Calculated properties

HSE06@PBE gives the (0001) surface plane of A-type yttrium(III) oxide (5.9 Å film) a theoretical direct gap Eg,dir of 5.737 eV. In experiments on bulk Y2O3 (Ia-3), the band gap is 5.6 eV (approximate value).
DFT (PBE) predicts that the (010) surface plane of ordered Hf₀.₅Ti₀.₅Si₂ (No. 38) (5.4 Å film) (remark: doubtful: it includes the strain energy of another functional's geometry) has a surface energy per unit area of 2.0 J/m².